First-principles data

At the HSE06 level, cesium tetrafluorooxovanadate(V) (CsVOF4) (space group Pnma, No. 62) shows a theoretical E_g^dir of 5.51 eV and a theoretical E_g (with SOC) of 5.51 eV.
At the r2SCAN level, Ba2Pt4Zn3Ge (space group P-4m2) shows a density of electronic states at ε_F of 0.55 per eV per atom.
At the r2SCAN level, Mg3Si2 (space group P43212) shows an ε_2^inter(0.5 eV) of 33, an ε_2^inter(0.75 eV) of 50, an ε_2^inter(1 eV) of 55, an ε_2^inter(1.25 eV) of 53, an ε_2^inter(1.5 eV) of 39 and an ε_2^inter(2 eV) of 33.
According to r2SCAN, Ti9O2N4 (space group P-3c1, No. 165) has an ε_2^inter(3 eV) of 16 and an ε_2^inter(5 eV) of 7.0.
At the r2SCAN+rVV10 level, FrAmSe4 (space group P4/nbm, No. 125) shows a formation energy per atom of -1.2 eV atom⁻¹.
At the HSE06 level, Fe6Ni5Pt (space group Cmmm, No. 65) shows a theoretical energy band gap of 0.0 eV.
According to r2SCAN, ScCoSi3 (space group I4mm, No. 107) has a perceptual lightness L* of 81, a CIELAB red-green coordinate a* of 1, a b* of 2 and a chroma C* of 2.
According to r2SCAN, Mn2Co (space group Pnma, No. 62) has a plasma energy of 2.13 eV, a root-mean-square Fermi velocity of 1.80 ×10⁵ m/s, a product of resistivity and mean free path of 21.4 ×10⁻¹⁶ Ω m², a plasma frequency along the direction where it is lowest of 1.96 eV, a largest principal plasma frequency of 2.40 eV and a ρλ along the most favorable axis of 16.7 ×10⁻¹⁶ Ω m².
At the HSE06 level, C14H8N6Ni2 (space group C2/c, No. 15) shows a theoretical energy band gap of 3.9 eV.
At the r2SCAN level, YSc3C2Te2 (space group P3m1, No. 156) shows a DOS at the Fermi level (SOC included) of 0.19 per eV per atom.
According to r2SCAN, spinel Lu2MgS4 has a C11 of 97.1 GPa, a C12 of 57.2 GPa and a C44 of 36.9 GPa.
According to r2SCAN, La3NiZn3 (space group Imm2, No. 44) has a volume of 24 A^3/atom.
According to r2SCAN+U+rVV10, Tl4MnI7 (space group P2_1/m, No. 11) has an orbital-resolved DOS at E_F for Tl 6s (eV⁻¹ per Tl atom) of 0.23, an orbital-resolved DOS at E_F for Tl 6p (eV⁻¹ per Tl atom) of 0.027, an orbital-resolved DOS at E_F for Mn 3d (eV⁻¹ per Mn atom) of 0.008 and an orbital-resolved DOS at E_F for I 5p (eV⁻¹ per I atom) of 0.29.
At the r2SCAN level, YSc2MgC (space group P4/mmm, No. 123) shows an unscreened free-electron (Drude) plasma energy of 2.32 eV, an unscreened plasma energy (minimum over polarisation directions) of 1.51 eV, a ħω of the lowest plasmon of 12.52 eV, a solar absorptance of an opaque sample of 53 %, a VLT (10 nm film) of 27 % and a width of the hyperbolic frequency range of 0.00 eV.
According to r2SCAN, NbAs (space group P-6m2) has an average QTAIM charge of Nb of 1.11 e and an average QTAIM charge of As of -1.11 e.
At the r2SCAN level, HfFe4Cu (space group F-43m, No. 216) shows a total magnetic moment per atom of 1.5 μB/atom.
According to r2SCAN, Ac2Fe2Ge2N (space group C2/m, No. 12) has a Fe-site μ_spin magnitude (incl. SOC) of 2.52 μB.
According to r2SCAN, CaGaB3O7 (space group Cmme) has an electron effective mass along c of 0.60 m_0, an electron effective mass along b of 0.67 m_0 and an electron effective mass along a of 0.69 m_0.
According to r2SCAN, Y2ScIr4Ga3 (space group P-4m2) has a mass density of 10.7 g/cm^3.
According to r2SCAN+U, Cs2TlCeF6 (space group Fm-3m) has a net magnetization of 0.048 T.
According to r2SCAN, Cr2PdAu6 (space group C2/m, No. 12) has an average Bader volume per Cr atom of 11.3 Å3, an average Bader volume per Pd atom of 16.3 Å3 and an average Bader volume per Au atom of 18.6 Å3.
According to r2SCAN, Mn3Sn (space group Fm-3m, No. 225) has an average QTAIM charge of Mn of 0.24 e and an average QTAIM charge of Sn of -0.71 e.
At the r2SCAN+rVV10 level, CsAgThSe3 (space group Cmcm, No. 63) shows an average Bader volume per Cs atom of 37.4 Å3, an average Bader volume per Ag atom of 21.2 Å3, an average Bader volume per Th atom of 21.8 Å3 and an average Bader volume per Se atom of 35.5 Å3.
At the r2SCAN+rVV10 level, C14H8CdN4O4 (space group P2_1/c, No. 14) shows a bulk elastic modulus of 36 GPa.
According to r2SCAN, Sc2MgGaC (space group P4/mmm, No. 123) has a plasma energy of 4.03 eV, a root-mean-square Fermi velocity of 4.49 ×10⁵ m/s, a product of resistivity and mean free path of 14.5 ×10⁻¹⁶ Ω m², a plasma frequency along the direction where it is lowest of 4.00 eV, a largest principal plasma frequency of 4.05 eV and a ρλ along the most favorable axis of 14.3 ×10⁻¹⁶ Ω m².
According to r2SCAN+U, LaMo(PO4)2 (space group P-3m1, No. 164) has a theoretical energy band gap of 3.7 eV.
At the r2SCAN+rVV10 level, CsAgPuBr5 (space group C2/c, No. 15) shows a conduction-band density-of-states effective mass of 11 m_0, a N_c at 300 K of 9e+20 cm⁻³, an energy offset of the next same-spin conduction band of 0.00 eV, an opposite-spin CB edge relative to the overall CB minimum of 1.68 eV, a hole density-of-states effective mass of 19 m_0 and an effective density of states at the valence band edge at 300 K of 2e+21 cm⁻³.
At the r2SCAN level, Mo2Fe6P3 (space group Pmmn, No. 59) shows a net magnetization of 1.18 T and a spin polarization P at the Fermi energy of -23 %.
According to r2SCAN+rVV10 shifted to the HSE06 gap, C8H6F3IO6S (space group P-1) has a static index of refraction (electronic only) of 1.73, an electronic dielectric constant of 2.99, a refractive index at 589 nm of 1.77, a long-wavelength birefringence of 0.326, a birefringence (λ = 589 nm) of 0.366 and an Abbe's number of 24.
At the r2SCAN level, FeNiRhCu (space group F-43m, No. 216) shows a bulk elastic modulus of 205 GPa.
According to r2SCAN, MnGa4 (space group Im-3m, No. 229) has a manganese 3d occupation number per atom of 6.0, a Mn 3d-band center vs. E_F (occupied states) of -2.50 eV, a gallium 4s occupation number per atom of 1.1, a Ga 4s-band center vs. E_F (occupied states) of -6.54 eV, a gallium 4p occupation number per atom of 2.0 and a Ga 4p-band center vs. E_F (occupied states) of -3.77 eV.
According to HSE06, Li2Th(AsO4)2 (space group P2_1/c, No. 14) has a theoretical energy band gap of 6.2 eV.